Computed values

Crystal, Space group, System, Method, Result
chalcopyrite InLiTe2, I-42d, "H_i×, 32 atoms per supercell", DFT-PBEsol, maximum host-atom displacement 0.440 angstrom
monoclinic ordered CoGe0.5Si0.5 (100), P21, 9.1 Å slab, DFT-PBE, vacuum work function 4.51 eV
monoclinic Pb3S5Sn2 (010), C2/m, 4.2 Å slab, DFT-HSE06, ionization energy 5.29 eV
orthorhombic Ag2CuSn (100), Pmn21, 4.6 Å slab, optB88-vdW, vacuum work function 4.50 eV